Within r2SCAN+U, triclinic La2MnCrO6 (space group P-1) is found to have an avg. Bader vol. (La) of 17.4 Å³, an avg. Bader vol. (Mn) of 7.5 Å³, an avg. Bader vol. (Cr) of 7.4 Å³ and an avg. Bader vol. (O) of 11.8 Å³.
Within HSE06, langasite Ba3Fe3TaSi2O14 is found to have a calculated direct band gap of 4.28 eV and a calculated band gap with SOC of 4.09 eV.
Within r2SCAN shifted to the HSE06 gap + spin-orbit coupling, orthorhombic SrPbGeO4 (space group P2_12_12_1) is found to have a static index of refraction (electronic only) of 1.99, an electronic part of the relative permittivity (εel) of 3.96, a real refractive index (589 nm) of 2.05, a long-wavelength Δn of 0.015, an optical anisotropy Δn (589 nm) of 0.020 and an Abbe value of 24.
Within r2SCAN+U, monoclinic Li3Cu4NiO8 (space group C2/m) is found to have a volume per atom of 9.1 Å3/atom.